{"formula": "isolated (01-11)-oriented La2O3 film with 6 cation layers, taken from the hexagonal P-3m1 structure", "case": "indexed on a 3.9 × 3.9 × 6.1 Å cell, 2×1 cell, with 8 H2O taken up on each face per 55 Å² cell", "xc": "one-shot HSE06 on r2SCAN+rVV10 orbitals and geometries", "remark": "not checked against measurements", "energy relative to bulk hexagonal (P-3m1) phase and free H2O at 0 K [meV per cation]": -327.7}